Simulation summary

transition state of the gas-phase ligand exchange Rh(C2H4)2Cp + AlH3 → RhH(C2H4)2 + AlH2Cp, singlet path, step 1 of 2 / ωB97X-D3(BJ) / Rh-C distance (bond that the reaction breaks) 2.18 Å / Rh-C Mayer bond order (bond that the reaction breaks) 1.51 / Al-H distance (bond that the reaction breaks) 1.60 Å / Al-H Mayer bond order (bond that the reaction breaks) 0.78 / Rh-H distance (bond that the reaction forms) 2.28 Å / Rh-H Mayer bond order (bond that the reaction forms) 0.17
gas-phase protolysis Rh(MeCp)(chd) + HCl → Rh(chd)Cl + MeCpH, MeCpH: 1-methylcyclopentadiene, chd: 1,3-cyclohexadiene / ωB97X-D3(BJ) / Rh-C distance (reacting bond in the first reactant) 2.20 Å / Rh-C Mayer bond order (reacting bond in the first reactant) 1.85 / Hirshfeld charge on the Rh in the first reactant 0.33 e / H-Cl distance (reacting bond in the second reactant) 1.28 Å / H-Cl Mayer bond order (reacting bond in the second reactant) 0.99
transition state of the gas-phase protolysis Rh(cod)Cp + HCOOH → Rh(HCOO)(cod) + CpH, singlet path; cod: 1,5-cyclooctadiene / ωB97X-D3(BJ) / Rh-C distance (breaking bond) 2.32 Å / Rh-C Mayer bond order (breaking bond) 0.71 / H-O distance (breaking bond) 1.24 Å / H-O Mayer bond order (breaking bond) 0.44 / Rh-O distance (forming bond) 2.13 Å / Rh-O Mayer bond order (forming bond) 0.28
transition state of the gas-phase protolysis Rh(C2H4)2Cp + CH3OH → Rh(C2H4)2(CH3O) + CpH, singlet path / ωB97X-D3(BJ) / Rh-C distance (breaking bond) 2.40 Å / Rh-C Mayer bond order (breaking bond) 0.59 / H-O distance (breaking bond) 1.42 Å / H-O Mayer bond order (breaking bond) 0.22 / Rh-O distance (forming bond) 2.02 Å / Rh-O Mayer bond order (forming bond) 0.41
gaseous Rh(CO)(PH3)⁺, singlet, cation of: carbonyl(phosphine)rhodium / ωB97X-D3(BJ) (remark: a ground state's spin is unsure) / Rh-C distance 1.816 Å / Rh-P distance 2.197 Å / C-Rh-P angle 86 degrees
the reactant complex of the gas-phase abstraction RhCl3 + CH3 → RhCl2 + CH3Cl, doublet / ωB97X-D3(BJ) / Rh-C distance (additional bond between the two reactants) 1.99 Å / Rh-C Mayer bond order (additional bond between the two reactants) 1.04 / total Hirshfeld charge on the first reactant's atoms -0.04 e / net spin population on the first reactant's atoms 1.02
gaseous Rh(CO)2, name: dicarbonylrhodium / ωB97X-D3(BJ) / Rh-C distance (center to ligand) 1.875 Å / C-Rh-C angle 100 degrees
gas-phase ligand exchange via proton transfer Rh(CH₂CHCH₂)₃ + CH₃CH(CH₃)OH → Rh(CH₃CH(CH₃)O)(CH₂CHCH₂)₂ + CH₃CHCH₂ / ωB97X-D3(BJ) / Rh-C distance (reacting bond in the first reactant) 2.13 Å / Rh-C Mayer bond order (reacting bond in the first reactant) 1.77 / Hirshfeld charge on the Rh in the first reactant 0.39 e / H-O distance (reacting bond in the second reactant) 0.96 Å / H-O Mayer bond order (reacting bond in the second reactant) 0.98
gaseous Rh(C5Me5), name: (pentamethylcyclopentadienyl)rhodium / ωB97X-D3(BJ) / Rh-C distance (center to ligand) 2.237 Å
the gas-phase ligand exchange Rh(CH2CHCH2)3 + Si2H6 → RhH(CH2CHCH2)2 + CH2CHCH2SiH2SiH3 / ωB97X-D3(BJ) / Rh-C distance (reacting bond in the first reactant) 2.13 Å / Rh-C Mayer bond order (reacting bond in the first reactant) 1.77 / Hirshfeld charge on the Rh in the first reactant 0.39 e / Si-H distance (reacting bond in the second reactant) 1.49 Å / Si-H Mayer bond order (reacting bond in the second reactant) 0.95 / Hirshfeld charge on the Si at the reaction site in the second reactant 0.2 e